Ti8V [I4/mmm, no. 139]; DFT (r2SCAN) (remark: doubtful: it includes the strain energy of another functional's geometry); formation energy from the elements: 0.14 eV per atom
HfPt3Se6Te2 [P3m1]; rev-vdW-DF2; formation energy from the elements: -0.59 eV per atom
W2ReS6 [P-6m2, no. 187]; HSE06+D3(BJ) (remark: doubtful: it includes the strain energy of another functional's geometry); formation energy from the elements: -0.78 eV per atom
Fe3In [P6_3/mmc, no. 194]; MS-PBEl (remark: doubtful: it includes the strain energy of another functional's geometry); formation energy from the elements: 0.05 eV per atom
CaSe2 [C2/c, no. 15]; hybrid DFT (HSE06); formation energy from the elements: -1.38 eV per atom
CaIn2BaCl6 [R3, no. 146]; PET-OMAD-S (machine-learned potential); formation energy from the elements: -1.78 eV per atom
LiYbSi [P-6m2, no. 187]; DFT (r2SCAN); formation energy from the elements: -0.45 eV per atom
Nb5C4N [R-3m, no. 166]; r2SCAN+SOC; formation energy from the elements: -0.79 eV per atom
CdBeSSe [R3m, no. 160]; PET-OMat-S (machine-learned potential); formation energy from the elements: -0.66 eV per atom
In5BNAs5 [Cm, no. 8]; PET-OMat-S (machine-learned potential); formation energy from the elements: 0.01 eV per atom
Mg3La4Ag [P4/mmm, no. 123]; DFT (PBEsol); formation energy from the elements: -0.13 eV per atom
AgHg2InS4 [Cm, no. 8]; r2SCAN+D4 (remark: doubtful: it includes the strain energy of another functional's geometry); formation energy from the elements: -0.40 eV per atom
divanadium nitride (V2N) [I4_1/amd, no. 141]; rMS-RPBEl (remark: doubtful: it includes the strain energy of another functional's geometry); formation energy from the elements: -0.76 eV per atom; vs lab value: V2N (P-31m): formation enthalpy -264.5 kJ/mol (298 K)
BeZrIrAl [P-42m, no. 111]; r2SCAN-L (remark: doubtful: it includes the strain energy of another functional's geometry); formation energy from the elements: -0.52 eV per atom
Sc4BSb2 [I4/mmm, no. 139]; N12; formation energy from the elements: -0.75 eV per atom
La2Au2AlInGa4 [Pmm2, no. 25]; hybrid DFT (HSE06); formation energy from the elements: -0.72 eV per atom
Ag8Si [I4/mmm, no. 139]; DFT (PBEsol); formation energy from the elements: 0.05 eV per atom
Y4Bi2Se9 [P-1, no. 2]; MACE-MPA-0+D3(BJ) (machine-learned potential); formation energy from the elements: -1.39 eV per atom
Mg2ZrAu [I4/mmm, no. 139]; hybrid DFT (HSE06) (remark: doubtful: it includes the strain energy of another functional's geometry); formation energy from the elements: -0.30 eV per atom
Nb2CrFe3 [P6_3/mmc, no. 194]; DFT (r2SCAN) (remark: doubtful); formation energy from the elements: 0.04 eV per atom
SnCd4SSe4 [R3m, no. 160]; MACE-MPA-0 (machine-learned potential) (remark: doubtful: it includes the strain energy of another functional's geometry); formation energy from the elements: -0.47 eV per atom
Mn5Co [Pmmm, no. 47]; DFT (r2SCAN) (remark: doubtful: a missing or small moment may come from starting with too little spin, or none); formation energy from the elements: 0.50 eV per atom
tungsten(VI) oxide (WO3) [P2_1/c, no. 14]; DFT (r2SCAN); formation energy from the elements: -2.31 eV per atom; vs lab value: WO3 (monoclinic, P21/c): formation enthalpy -842.7 kJ/mol (298 K)
Li2SnGeTe4 [Cm, no. 8]; DFT (PBEsol); formation energy from the elements: -0.41 eV per atom